DFT results

crystal, space group, method, remark, result
half-Heusler MgNiSb, -, r2SCAN+rVV10, -, ΔH_f -0.43 eV atom⁻¹
DyTe2Tl, R-3m, DFT (r2SCAN), 4f levels left out, calculated energy gap 0.91 eV